BeZnSe2 in I-42d, No. 122
functional: GGA-PBEsol
relative energy vs. the Pmn21 polymorph: -10.48 meV/atom

ZrTiSi2 in Pmc21, No. 26
functional: HISS
remark: doubtful: it includes the strain energy of another functional's geometry
relative energy vs. the Pmn21 polymorph: 27.21 meV/atom